Simulation summary

With PBEsol, we obtain for Si(111) terminated with 2/3 H and 1/3 I an energy change upon grafting of -0.268 eV per site. With PBEsol, we obtain for ⅔ F + ⅓ H on diamond (111) at −1.2% strain an energy change upon grafting of 0.701 eV per site.